sodium gallate in R-3m
functional: DD-r2SCANH with spin-orbit coupling
theoretical bandgap: 6.69 eV

SnPdTl2S4 in I4/mcm
functional: r2SCAN+rVV10
theoretical bandgap: 0.42 eV

beryllium hydroxide in P2_12_12_1
functional: GW (G0W0@r2SCAN)
theoretical bandgap: 9.09 eV

IrRu3Mg2Si2 in P-4m2
functional: DFT (r2SCAN)
theoretical bandgap: 0.00 eV

tin dioxide in Cmmm
functional: hybrid DFT (HSE06)
theoretical bandgap: 1.60 eV
measured: SnO2 (phase not stated): band gap = 3.5 eV (approximate value, undoped n-type)

strontium fluoride in Pnma
functional: DFT (r2SCAN)
theoretical bandgap: 8.15 eV

Cs2Rb2BiH in Cmc21
functional: r2SCAN+rVV10
theoretical bandgap: 0.86 eV

indium(I) chloride in Pm-3m
functional: HSEsol
theoretical bandgap: 1.48 eV

lutetium niobate in P2/c
functional: an optimally tuned hybrid with spin-orbit coupling
theoretical bandgap: 5.49 eV

AlHo7Ba12O24 in P2
functional: hybrid DFT (HSE06)
remark: 4f levels left out
theoretical bandgap: 4.71 eV

HgRa2Br6 in Fm-3m
functional: hybrid DFT (HSE06)
theoretical bandgap: 2.70 eV

Li2Na2Si3O8 in I-4
functional: DD-r2SCANH
theoretical bandgap: 8.75 eV